Calculated properties

In-Ga-Zn oxide (amorphous, 10:1:1 metal atomic ratio), H on metal at interstitial H (charge -1) by HSE06 on r2SCAN geometries (remark: such values missed their lab check, which had only other elements; a learned potential made the glass; some sites aren't minima in HSE06; some sites include a lasting rearrangement of the glass; most sites probably have a lower form) → magnitude of the ²H NQCC C_Q, 28-site average 0.051 MHz, lowest absolute value of C_Q(²H) across 28 sites 0.022 MHz, largest absolute ²H quadrupole coupling constant C_Q among 28 sites 0.098 MHz, 1σ spread in the magnitude of C_Q(²H) across 28 sites 0.018 MHz, ²H NQCC magnitude abs(C_Q), averaged over the 5 sites where it is bonded to 1 In 0.052 MHz, ²H NQCC magnitude abs(C_Q), averaged over the 16 sites where it is bonded to 2 In 0.052 MHz
non-crystalline In-Zn oxide of metal composition In:Zn = 1:1, H on metal at an O vacancy holding one H (charge +1) by LAK on r2SCAN geometries (remark: such values missed their lab check, which had only other elements; a learned potential made the glass; some sites aren't minima in HSE06; some sites include a lasting rearrangement of the glass) → magnitude of the ²H NQCC C_Q, 21-site average 0.048 MHz, lowest absolute value of C_Q(²H) across 21 sites 0.026 MHz, largest absolute ²H quadrupole coupling constant C_Q among 21 sites 0.073 MHz, 1σ spread in the magnitude of C_Q(²H) across 21 sites 0.013 MHz, ²H NQCC magnitude abs(C_Q), averaged over the 5 sites where it is bonded to 2 In 0.054 MHz, average absolute quadrupolar coupling constant C_Q of H-2, 3 sites bonded to 2 In and 1 Zn 0.042 MHz
amorphous Ga2O3, hydroxyl's H at interstitial H (charge -1; with two electrons trapped on metals) by DFT (r2SCAN) (remark: such values missed their lab check, which had only other elements; a learned potential made the glass; some sites may ionize in a larger cell; most sites include a lasting rearrangement of the glass) → magnitude of the ²H NQCC C_Q, 34-site average 0.235 MHz, lowest absolute value of C_Q(²H) across 34 sites 0.117 MHz, largest absolute ²H quadrupole coupling constant C_Q among 34 sites 0.307 MHz, 1σ spread in the magnitude of C_Q(²H) across 34 sites 0.048 MHz, mean magnitude of the nuclear quadrupole coupling constant C_Q of ²H over the 29 sites whose O is bonded to 2 Ga 0.235 MHz, mean magnitude of the nuclear quadrupole coupling constant C_Q of ²H over the 3 sites whose O is bonded to 3 Ga 0.215 MHz
non-crystalline Ga-Zn oxide of metal composition Ga:Zn = 2:1, hydroxyl's H at interstitial H (charge -1; with two electrons trapped on metals) by DFT (r2SCAN) (remark: such values missed their lab check, which had only other elements; a learned potential made the glass; some sites may ionize in a larger cell; some sites aren't minima in HSE06; most sites include a lasting rearrangement of the glass) → magnitude of the ²H NQCC C_Q, 34-site average 0.246 MHz, lowest absolute value of C_Q(²H) across 34 sites 0.168 MHz, largest absolute ²H quadrupole coupling constant C_Q among 34 sites 0.313 MHz, 1σ spread in the magnitude of C_Q(²H) across 34 sites 0.045 MHz, mean magnitude of the nuclear quadrupole coupling constant C_Q of ²H over the 9 sites whose O is bonded to 2 Ga 0.259 MHz, ²H nuclear quadrupole coupling constant C_Q for H on O coordinated to 1 Ga and 1 Zn (mean absolute value, 7 sites) 0.277 MHz
In-Ga-Zn oxide (amorphous, 1:1:2 metal atomic ratio), H on metal at an O vacancy holding one H (charge -1; with two electrons trapped on metals) by HSE06 on r2SCAN geometries (remark: such values missed their lab check, which had only other elements; a learned potential made the glass; most sites may ionize in a larger cell; some sites include a lasting rearrangement of the glass; most sites are probably less stable than at charge +1) → ²H NQCC magnitude abs(C_Q), averaged over the 7 sites where it is bonded to 2 Zn 0.054 MHz